Computed values

Calculations on C diffusion along the coincidence interface of Rh(111) with N-terminated WC-type TaN(0001) (matched at 16:13 surface cells, rotated by 13.9°, TaN strained by 1.5% and 1.5%) with r2SCAN meta-GGA (remark: this method missed its lab check; an idealized interface) yield a barrier to interstitial diffusion of C along [-101] of 1.24 eV and a barrier to interstitial diffusion of C along [1-21] of 1.24 eV.
Calculations on C diffusion along the (21-31) twin boundary in hcp Ru with RPBE (remark: the same calculation in r2SCAN missed its lab check) yield a barrier to interstitial diffusion of C along [-12-1-3] of 0.38 eV and a migration barrier of the interstitial C (in the plane, perpendicular to [-12-1-3]) of 1.20 eV.
Calculations on C diffusion along the Σ9 (221)[1-10] symmetric tilt grain boundary in fcc Au with DFT (PBEsol) (remark: the same calculation in r2SCAN missed its lab check) yield a barrier to interstitial diffusion of C along [1-10] of 0.41 eV and a barrier to interstitial diffusion of C along [11-4] of 0.77 eV.
Calculations on C diffusion along the coincidence interface of Ir(111) with two sheets of graphene (matched at 13:16 surface cells, rotated by 13.9°, graphene strained by -0.5% and -0.5%) with rev-vdW-DF2 (remark: the same calculation in r2SCAN missed its lab check; an idealized interface) yield a barrier to interstitial diffusion of C along [-101] of 0.89 eV and a barrier to interstitial diffusion of C along [1-21] of 0.89 eV.